Simulation summary

Task: estimate the r²SCAN result for a (210)-oriented surface of orthorhombic Cd<sub>2</sub>SeS (space group Pna2<sub>1</sub>, No. 33).
Answer: surface formation energy 0.4 J m⁻²

Task: estimate the r²SCAN result for the (101) surface of BiSc3S6 (space group Pnma).
Answer: surface formation energy 0.7 J m⁻²

Task: estimate the r²SCAN result for a (102)-oriented surface of tetragonal Fe<sub>11</sub>Ru<sub>5</sub> (space group P4/mmm, No. 123).
Answer: surface formation energy 2.7 J m⁻²

Task: estimate the r²SCAN result for the (101) surface of Be8Cd7ZnSn16P32 (space group P-4).
Answer: surface formation energy 0.8 J m⁻²

Task: estimate the r²SCAN result for a (11-22)-oriented surface of hexagonal Ti<sub>5</sub>Sn<sub>3</sub> (space group P6<sub>3</sub>/mcm, No. 193).
Answer: surface formation energy 1.6 J m⁻²

Task: estimate the PBEsol result for a (0001)-oriented surface of rhombohedral In<sub>2</sub>Ti<sub>5</sub>N<sub>3</sub> (space group R-3m, No. 166).
Answer: surface formation energy 1.9 J m⁻²

Task: estimate the r²SCAN result for a (112)-oriented surface of orthorhombic LaNiAg (space group Pnma, No. 62) (NSP calculation).
Answer: surface formation energy 1.0 J m⁻²

Task: estimate the r²SCAN+U+rVV10 result for a (201)-oriented surface of tetragonal Fe<sub>2</sub>WO<sub>6</sub> (space group P4<sub>2</sub>/mnm, No. 136).
Answer: surface formation energy 1.3 J m⁻²

Q: What does r²SCAN+rVV10 give for the (213) surface of SrAgSn3 (space group I4mm)?
A: The surface formation energy is 0.7 J m⁻².

Q: What does r²SCAN+rVV10 give for a (110)-oriented surface of cubic PdAu<sub>7</sub> (space group Fm-3m, No. 225)?
A: The surface formation energy is 1.5 J m⁻².

Q: What does r²SCAN give for a (001)-oriented surface of orthorhombic Co<sub>2</sub>Mn<sub>3</sub>O<sub>8</sub> (space group Pmn2<sub>1</sub>, No. 31) (remark: may be polar)?
A: The surface formation energy is 0.9 J m⁻².

Task: estimate the r²SCAN result for the (111) surface of CsScO2 (space group Fd-3m) (remark: perhaps lowered by a distortion).
Answer: surface formation energy 0.7 J m⁻²

Task: estimate the r²SCAN result for a (110)-oriented surface of stannite-type CuZn<sub>2</sub>InSe<sub>4</sub>.
Answer: surface formation energy 0.4 J m⁻²

Task: estimate the r²SCAN result for a (20-3)-oriented surface of triclinic Gd<sub>8</sub>Ga<sub>7</sub>AlO<sub>24</sub> (space group P-1, No. 2).
Answer: surface formation energy 1.4 J m⁻²

Q: What does r²SCAN give for a (110)-oriented surface of monoclinic Sr<sub>4</sub>GeN<sub>4</sub> (space group C2/c, No. 15)?
A: The surface formation energy is 0.9 J m⁻².

Task: estimate the r²SCAN result for a (20-1)-oriented surface of monoclinic Rb<sub>2</sub>InGe<sub>4</sub>As<sub>7</sub> (space group Cm, No. 8) (remark: perhaps lowered by a distortion).
Answer: surface formation energy 0.3 J m⁻²

Task: estimate the r²SCAN result for a (112)-oriented surface of tetragonal LaCo<sub>8</sub>Si<sub>5</sub> (space group I4/mcm, No. 140).
Answer: surface formation energy 2.1 J m⁻²

Q: What does r²SCAN give for a (11-24)-oriented surface of hexagonal CaCuAs (space group P6<sub>3</sub>/mmc, No. 194)?
A: The surface formation energy is 0.9 J m⁻².

Q: What does r²SCAN+rVV10 give for the Ag₂HgSnTe₃S(010) surface (space group P1)?
A: The surface formation energy is 0.3 J m⁻².

Q: What does r²SCAN give for a (21-31)-oriented surface of Chevrel phase LiMo<sub>6</sub>S<sub>8</sub> (remark: perhaps lowered by a distortion)?
A: The surface formation energy is 0.5 J m⁻².

Task: estimate the r²SCAN result for the (24-1) surface of Ba15MnO4F24 (space group Cm).
Answer: surface formation energy 0.4 J m⁻²

Task: estimate the r²SCAN result for the (110) surface of Sr3Au8Sn3 (space group Pnnm).
Answer: surface formation energy 0.7 J m⁻²

Task: estimate the r²SCAN result for a (010)-oriented surface of monoclinic CaSi<sub>7</sub>N<sub>10</sub> (space group Pc, No. 7).
Answer: surface formation energy 2.1 J m⁻²

Task: estimate the r²SCAN result for the (11-20) surface of Mg7Zn4SnO12 (space group P3m1).
Answer: surface formation energy 1.1 J m⁻²